Simulation summary

Ir$_2$CuZn [#12] by PET-OMat-S (machine-learned potential) -> lowest optical phonon at the zone centre (negative if imaginary) 85.68 cm⁻¹
C2BiO3 [C2/m], -2.4% biaxial strain in the (100) plane by HSE06+D3 -> longest distance from Bi to its first shell of neighbours 2.349 Å, strain normal to the (100) plane 2.023 %